r²SCAN run on InGaF4 [Cc] finished: density = 4.96 g/cm³, energy above competing phases = -6 meV/atom, cohesive energy = 3.99 eV/atom
r²SCAN run on KRh2P2 [I4/mmm] finished: density = 5.09 g/cm³, cohesive energy = 4.55 eV/atom, states at Fermi level = 0.268 per eV per atom
r2SCAN+U run on Cs2K5Mo3O13 [P2/c] finished: density = 3.32 g/cm³, energy above competing phases = 63 meV/atom
r2SCAN+rVV10 run on CsCuTeS7 [P2_1] finished: density = 3.21 g/cm³, energy above competing phases = 84 meV/atom, cohesive energy = 3.14 eV/atom